Compound  Symmetry  System  Method  Remark  Result
gaseous BMe3(NH3)⁺  -  doublet, cation of: amminetrimethylboron  ωB97X-D3(BJ)  -  length of the shortest bond between central B and ligand C 1.571 Å; longest center-to-ligand B–C distance 2.077 Å; B–N interatomic distance 1.610 Å; minimum bond angle θ(C–B–C) 100 deg; maximum bond angle θ(C-B-C) 126 deg; smallest carbon–boron–nitrogen angle 101 deg
production of OH⁻ plus RuCl by dissociative attachment of a free electron to vapor-phase RuCl(OH)  -  -  ωB97M-V//ωB97X-D3(BJ)  not checked against measurements  thermodynamic threshold (T = 0 K) 1.92 eV
clean RuAl(110) slab  -  surface Ru atom (bonded to 6 Al and 4 Ru, and to 2 C of the adsorbate; 0.2 Å above the adsorbate-free surface's top heavy atom; one of 2 alike) beside intact adsorbed aniline, adsorbed at a surface density of 1.00 × 10¹⁴ per cm²  RPBE ΔSCF on r2SCAN+rVV10 geometries  its lab check passed, but had no case like this  Ru 3d5/2 binding energy shift relative to the substrate peak 0.21 eV
C in the Σ = 5 (210) symmetric tilt boundary of fcc Ir, tilt axis [001]  -  interstitial site, solute coverage 3.03 atoms/nm²  r2SCAN  -  minimum C-Ir distance 2.04 Å; q_Bader(C solute) -0.62 e; GB expansion along the plane normal, referenced to the clean GB 0.15 Å
Cd-substituted polar orthorhombic HfO₂ with Cd on 9.38% of cation sites and 4.69% of the O sites vacant to compensate it  -  0 GPa, Hf₂₉Cd₃O₆₁ quasirandom supercell, single configuration  r2SCAN  not checked against measurements  mean optical dielectric constant 4.63
HfCl₄ on (1×1)-H/Ru(0001), H at fcc sites  -  non-dissociative adsorption, θ = 0.99 nm⁻²  r2SCAN+rVV10  -  net atoms-in-molecules (Bader) charge on the adsorbate -0.02 e; Δφ upon adsorption -0.03 eV
methylated silica glass (SiCOH) with three Si atoms per methyl group (simulation cell Si₃₀C₁₀O₅₅H₃₀)  -  reaction Si-CH3 + HCl → Si-Cl + CH4 of one molecule with one Si-CH3 bond, mean from a sample of 3 typical bonds  rev-vdW-DF2 on r2SCAN+rVV10 geometries  the same calculation in r2SCAN+rVV10 missed its lab check on reaction energies; the glass is a bond-switching model  E_products − E_reactants (free molecule and empty glass as reactants, byproduct removed to the gas phase) -0.92 eV
2nd intermediate of Si-Ge scission in SiGe wet etching (etchant HF, water solvent, cluster model Si(SiH₃)₂(OH)-GeH₃)  -  3 further explicit waters, etchant at 1 mol/L, associative path; at this point: with the bond broken and a new group on the center  B3LYP-D4/C-PCM  -  interatomic distance r(Si-Ge) for the bond to the departing group 4.192 Å; Si–F bond distance (new bond) 1.655 Å; new bond–leaving group bond angle 102 deg
amorphous InGaZnO₄ generated with a cooling rate of 3 K/ps  -  In atom (bonded to 5 O; to 6 O without the defect; 2.15 Å from the defect) at an O vacancy (charge 0; the missing O was bonded to 1 In, 1 Ga and 2 Zn; nearest metals Ga at 1.5 Å, Zn at 1.5 Å, In at 2.2 Å, Zn at 2.5 Å and Zn at 3.6 Å)  HSE06 on r2SCAN geometries  such values missed their lab check, which had only other elements; a learned potential made the glass  nuclear quadrupole interaction constant C_Q(¹¹⁵In) 131 MHz
adsorbed WO₂Br on W(110)  -  -  rev-vdW-DF2  -  ΔZPE of adsorption 0.02 eV; net QTAIM charge on the adsorbate -1.48 e; adsorption-induced work function change at a coverage of one adsorbate per 1.14 nm² 0.33 eV; highest harmonic vibrational frequency of the adsorbate 696 cm^-1
aqueous cleavage of the Si-H bond of Si(AsH2)(SiH3)(OH)-H (a cluster model of silicon with arsenic) by OH⁻  -  microsolvated by 3 extra waters, 1 mol/L etchant, associative route  r2SCAN-D4/SMD//B3LYP-D4  this method missed its lab check  complexation free energy at 25 °C (reactant complex minus separated reactants) -18.1 kJ/mol; ΔG of TS1 for Si-O bond formation at 25 °C with respect to the separate reactants 35.5 kJ/mol; Gibbs energy change from the separated reactants to the first intermediate (adduct) at 25 °C -2.2 kJ/mol; ΔG‡(TS2) with respect to the separated reactants for Si–H bond scission at 25 °C 38.2 kJ/mol; Gibbs free energy of the second intermediate (bond cleaved, new group on the central atom) relative to the separated reactants at 25 °C 9.4 kJ/mol; G_rel of the product complex (25 °C, reference: infinitely separated reactants) -94.7 kJ/mol
missing gallium atom with added H near the interface of amorphous Al₂O₃ on amorphous InGa₃Zn₂O₈  -  2.2 Å deep in a-InGa₃Zn₂O₈, measured from interface 1  r2SCAN  one site in one model; the glass itself may hold the carrier; includes a wider rearrangement of the stack; the same calculation in HSE06 missed its lab check  +2/+1 trap level above the valence band edge of amorphous InGa₃Zn₂O₈ 0.26 eV; +1/0 trap level above the valence band edge of amorphous InGa₃Zn₂O₈ 0.49 eV
isolated Be⁰–F⁰ atom pair  -  projectile: F, target: Be at rest, energy: lab frame, scattering: classical, potential: repulsive part, state: lowest found  scalar-relativistic r2SCAN  not checked against measurements  cross-section for nuclear stopping at an energy of 311 eV 156 eV Å²; cross-section for nuclear stopping at an energy of 932 eV 214 eV Å²; cross-section for nuclear stopping at an energy of 3108 eV 240 eV Å²; cross-section for nuclear stopping at an energy of 9324 eV 227 eV Å²
clean (111) surface of copper  -  band of the symmetric C-H stretch of CH2 bonded to C and S (one mode per cell) at the reacting site after the step EtSH → SEt* + H* (EtSH dissociates at a bond to H), 0.9 nm² per periodic cell  PBEsol  not checked against measurements; the product may have lower forms  infrared intensity per cell for polarization perpendicular to the surface 0.3 km/mol
β-gallium(III) oxide  C2/m  magnesium–vacancy defect pair (Mg_Ga–V_O), charge -1, on the O site with 3 Ga at 1.84 to 1.94 Å and the Ga site with 6 O at 1.94 to 2.07 Å, atom: Ga with 3 O at 1.88 to 1.94 Å and 1 Ga at 2.50 Å, 1.6 Å from the defect  HSE06 ΔSCF on r2SCAN geometries  such values missed their lab check, which had only other elements  gallium 2p core-electron binding energy minus its value at the same site in the defect-free lattice -0.69 eV; ΔEB(Ga 2p) relative to the perfect-crystal Ga site average -0.64 eV
α-gallium(III) nitride  -  boron–vacancy defect pair (B_Ga–V_Ga), total magnetic moment 3 μB for q = 0 and 2 μB for q = -1, metastable configuration at q = -1  DD-r2SCAN  the spin is unsure; such values missed their lab check  energy released on relaxing charge state 0 from the equilibrium geometry of charge state -1 to its own 0.54 eV; Huang-Rhys parameter for charge state 0, from the relaxed geometry of charge state -1 13; effective vibrational energy ħΩ of the charge 0 state along the 0/-1 configuration coordinate 35 meV; energy released on relaxing charge state -1 from the equilibrium geometry of charge state 0 to its own 0.57 eV; Huang-Rhys parameter for charge state -1, from the relaxed geometry of charge state 0 13; effective vibrational energy ħΩ of the charge -1 state along the 0/-1 configuration coordinate 38 meV